DFT results

Formula  Space group  System  Theory  Remark  Result
ZrPdAg(11-20)  P6<sub>3</sub>/mmc, #194  4.7 Å thick  HSE03  doubtful: it includes the strain energy of another functional's geometry  surface energy 1.26 J/m2
Al<sub>4</sub>Zr<sub>2</sub>C<sub>5</sub>  R-3m, #166  Ru<sub>Zr</sub> center, 1/8 substitution  PET-OMAD-S (machine-learned potential)  -  substitutional energy 3.80 eV
Au2Sb  P63/mmc  (11-20) surface, 8.3 Å film  MS-PBEl  -  E<sub>vac</sub> − E<sub>F</sub> 4.63 eV
IrZnIn<sub>2</sub>  P6<sub>3</sub>/mmc, #194  neutral Ir<sub>In</sub> center, supercell size: 32 atoms, reference: pure elements  r²SCAN+SOC  doubtful: it includes the strain energy of another functional's geometry  E<sub>f</sub> 0.54 eV
Ga<sub>5</sub>PSb<sub>4</sub>(100)  Imm2, #44  4.2 Å thick  HSE06 hybrid DFT  doubtful: it includes the strain energy of another functional's geometry  surface energy 0.43 J/m2
C15 TiCo<sub>2</sub>  -  Pt<sub>Co</sub> center, 1/16 substitution  HSE06 hybrid DFT  -  DOS near E<sub>F</sub> (about ±0.4 eV) 0.887 states/eV per atom
Ba2SrCa  F-43m  -  PET-MAD-S 1.6 (machine-learned potential)  -  bulk elastic modulus 11 GPa
ScRh6P4  P-6  Pt substituting for Rh (11-fold site), 1 in 18  DFT (PBEsol)  -  DOS near E<sub>F</sub> (about ±0.4 eV) 0.451 states/eV per atom